DFT results

CH3C(O)2CHC(CH3)O adsorbate on Rh(211) | rev-vdW-DF2 | net Bader charge on the adsorbate: -1.24 e | work function change on adsorption (one adsorbate per 1.07 nm²): -0.59 eV | highest harmonic wavenumber of the adsorbate: 3043 cm-1
cubic zinc monoselenide (ZnSe) (F-43m), intrinsic Frank partial, b = 1/3⟨111⟩, ξ = ⟨110⟩, SF plane (111), best core geometry from the search, dipole configuration under periodic boundary conditions, core spacing 17 Å | r2SCAN meta-GGA (remark: the same calculation in HSE06 missed its lab check) | highest filled level above the bulk valence band (over both cores, with a bulk gap of 1.88 eV): 0.82 eV | lowest empty level above the bulk valence band (over both cores, with a bulk gap of 1.88 eV): 1.68 eV
restructured bare (010)-oriented beta-Ga2O3 surface after exchanging 0.7 × 10¹⁴ O atoms/cm² for 2 Br apiece, reaction O(surface) + 2 HBr(g) → 2 Br(surface) + H2O(g), in-plane supercell area: 1.37 nm2 | HSE06//r²SCAN+rVV10 (remark: not checked against measurements; a rebuilt layer, which a real surface needn't reach) | mean reaction energy (from zero up to this coverage): -3.11 eV
a-GaZnO (Ga:Zn = 5:1), O atom (bonded to 2 Ga and 1 Zn at 1.81 to 1.97 Å), undefected host, quenched structure no. 2 | LAK on r²SCAN geometries (remark: such values missed their lab check; a learned potential made the glass) | quadrupole coupling C_Q of ¹⁷O: 4.74 MHz